First-principles data

formula & space group & system & method & remark & result & experimental value \\
\hline
tetragonal SrZnRhSn2 & P4/nmm, No. 129 & (100) facet, 9.1 Å slab & GGA-PBEsol & - & work function 3.88 eV & - \\
monoclinic LuClBr2 & C2/m, No. 12 & - & PET-MAD-S 1.6+D3(BJ) (machine-learned potential) & - & volume 32.1 Å³ per atom & - \\
tetragonal Ca2ScPd3 & P4/mmm, No. 123 & (101) facet, 9.6 Å slab & r²SCAN+SOC & - & surface energy 1.25 J/m² & - \\
tetragonal TaNi14Ga & P4/mmm, No. 123 & Mn on the Ni site (MnNi) (site 1 of 5), on 1 of 28 sublattice sites & r²SCAN & - & density of states within about 0.4 eV of the Fermi level 0.883 states/eV per atom; spin polarisation near the Fermi level -57.99 %; net spin moment of the cell 15.6 μB; largest spin moment on one atom 3.750 μB & - \\
tetragonal CaRh2Ge2 & I4/mmm, No. 139 & Hf on the Ca site (HfCa), on 1 of 5 sublattice sites & vdW-DF2 & - & density of states within about 0.4 eV of the Fermi level 0.521 states/eV per atom & - \\
tetragonal BaWFeP2 & I-4m2, No. 119 & - & PET-OMat-S (machine-learned potential) & - & bulk modulus 79 GPa & - \\
Co2Pt4Ni3 & C2/m & (100) surface, 12.2 Å film & GGA-PBEsol & - & density of states within about 0.2 eV of the Fermi level 1.322 states/eV per atom; spin polarisation near the Fermi level -64.20 %; largest spin moment on one atom 2.061 μB & - \\
Ag3BiTe4 & C2/m & S substituting for Te (next to 4 Ag and 2 Bi), 1 in 12 & r²SCAN & - & lattice constant a 11.75 Å; lattice constant b 8.476 Å; lattice constant c 4.374 Å; mean distance from the doped site to its 6 nearest neighbours 2.852 Å; change in volume per atom -2.481 % & - \\
hexagonal MoNiCu & P-6m2, No. 187 & neutral Mo antisite on the Ni site (MoNi), vs. pure elements, 36 atoms/cell & r²SCAN & doubtful & formation energy 1.81 eV & - \\
orthorhombic CaW2B6 & Immm, No. 71 & neutral interstitial N atom (N_i), vs. pure elements, 27 atoms/cell & r²SCAN & - & formation energy 1.23 eV & - \\
hexagonal TiPd2In & P6_3/mmc, No. 194 & (10-10) facet, 11.4 Å slab & r²SCAN & - & surface energy 1.74 J/m² & - \\
tetragonal Rh3Pt & I4/mmm, No. 139 & (100) facet, 3.8 Å slab & r²SCAN+D3(BJ)-ATM & - & work function 5.39 eV & - \\
chalcopyrite CuBS2 & - & Se on the B site (SeB), on 1 of 10 sublattice sites & GGA-PBEsol & - & substitution energy 3.58 eV & - \\
Co2Zr2TiGe4 & Cm & - & GGA-PBEsol & - & formation energy -0.67 eV per atom & - \\
monoclinic CuAgAl12 & C2/m, No. 12 & - & EAM (force field) & - & transverse speed of sound in a polycrystal 2.904 km/s; elastic Debye temperature 382.9 K & - \\
orthorhombic SrAuZn & Pnma, No. 62 & - & GGA-PBEsol & - & density of states within about 0.4 eV of the Fermi level 0.569 states/eV per atom; shear modulus (Hill average) 19.74 GPa; Young's modulus (Hill average) 52.99 GPa; highest zone-centre vibration of the computed cell 156.8 cm⁻¹; Poisson's ratio (Hill average) 0.342; longitudinal speed of sound in a polycrystal 3.116 km/s & - \\
antifluorite Mg2Ge & Fm-3m & - & rSCAN & - & theoretical band gap 0.41 eV & band gap 0.57 eV \\
sillimanite (Al2SiO5) & - & H on the O site (HO) (next to 1 Al and 1 Si), on 1 of 20 sublattice sites & BEEF-vdW & - & net spin moment of the cell 0.999 μB; largest spin moment on one atom 0.243 μB & - \\
Ta2NbO6 & P42/mnm & - & MACE-MPA-0 (machine-learned potential) & - & lowest optical phonon at the zone centre (negative if imaginary) 12.40 cm⁻¹ & - \\
monoclinic Ba2SrCaSe4 & P2/m, No. 10 & - & r²SCAN & - & theoretical widest gap near the Fermi level 2.350 eV; theoretical gap between filled and empty levels 2.350 eV & - \\
A-type lanthanum oxide & - & - & LC-ωPBE & - & theoretical widest gap near the Fermi level 10.67 eV; theoretical gap between filled and empty levels 10.67 eV & band gap 6.0 eV \\
tetragonal ScZrTi2P2 & I4mm, No. 107 & (100) facet, 7.3 Å slab & N12 & - & density of states within about 0.2 eV of the Fermi level 1.098 states/eV per atom & - \\
hexagonal Bi2Ge3O9 & P6_3/m, No. 176 & Se on the O site (SeO) (next to 1 Ge), on 1 of 18 sublattice sites & r²SCAN & - & theoretical widest gap near the Fermi level 3.278 eV; theoretical gap between filled and empty levels 3.278 eV & - \\
rhombohedral Ag3CuCo2Sn2 & R-3m, No. 166 & - & DFT-LDA & - & density of states within about 0.4 eV of the Fermi level 0.641 states/eV per atom & - \\